First-principles data

| Formula | Space group | Case | Theory | Remark | Result | experimental value |
|---|---|---|---|---|---|---|
| Li4SeO5 | C2/c, No. 15 | point defect Cl_O, site 8f at 0.18 0.33 0.66 | r2SCAN with HSE06 band edges | - | zero-phonon line energy E_ZPL for capture of a hole by the defect with charge 0 2.94 eV; lattice relaxation energy for hole capture by the 0 charge state 1.64 eV; mean phonon energy Eph for capture of a hole by the 0 charge state 64 meV; lower bound on the Huang–Rhys factor S for hole capture in charge state 0 25.7; classical activation energy for non-radiative capture of a hole by the defect with charge 0 0.26 eV; peak photon energy emitted if hole capture by the 0 charge state is radiative 1.30 eV | - |
| MgAl2O4 spinel | Fd-3m | O vacancy, in the growth that favours it most | r2SCAN with HSE06 band edges | further charges may be stable | E_form (EF at midgap) 1.03 eV | - |
| Sn2MgO3 | Pnma, No. 62 | point defect Mg_i | hybrid DFT (HSE06) | further charges may be stable | transition level (2+/0) above Ev 1.12 eV; transition level (2+/0) below Ec 0.51 eV | - |
| InSb2Te4 | R-3m, No. 166 | (10-17)-oriented surface, top layer Te, then SbTe | r2SCAN+rVV10 | - | E_surf 0.35 J m⁻² | - |
| fcc Pd | - | neutral point defect V_Pd, Pd-rich | DFT (r2SCAN) | - | formation energy E_f 1.24 eV | Pd (fcc, Fm-3m): vacancy formation energy = 1.85 eV |
| Hf2ZrC3 | P-3m1 | (10-12) surface, ending in Hf2ZrC3 over Hf2ZrC3 | DFT (r2SCAN) | - | directionally averaged tensile surface stress 3.1 N/m | - |
| Zn2Cd2Te3Se | C2, No. 5 | (101)-oriented surface, top layer Zn2Cd2Te3Se, then Zn2Cd2Te3Se, from the bulk band edges | r2SCAN+rVV10 | - | IP 5.52 eV | - |
| SnSe2O6 | P2_1/c, No. 14 | point defect V_O, site 4e at 0.28 0.16 0.2 | r2SCAN with HSE06 band edges | - | zero-phonon line (ZPL) for electron capture at q = +1 2.86 eV; dFC (electron capture, initial charge state +1) 1.25 eV; average phonon energy ⟨ħω⟩ for electron trapping at a defect of charge +1 52 meV; classical electron capture barrier ΔEb (initial charge +1) 0.52 eV; Eem (radiative e⁻ capture, initial charge +1) 1.61 eV; PL FWHM (300 K, electron capture, initial charge +1) 0.68 eV | - |